Computed values

Formula & System & Functional & Remark & Hirshfeld charge on the Ir in the product [e] \\
\hline
gas-phase oxidative addition of CH$_3$OH to [Ir(acac)(cod)] to give [IrH(CH$_3$O)(acac)(cod)] & acac: acetylacetonate, cod: 1,5-cyclooctadiene & ωB97X-D3(BJ) & a species has a lower, rearranged form & 0.35 \\
the gas-phase oxidative addition IrCp + H2O → IrHCp(OH) & - & ωB97X-D3(BJ) & - & 0.15 \\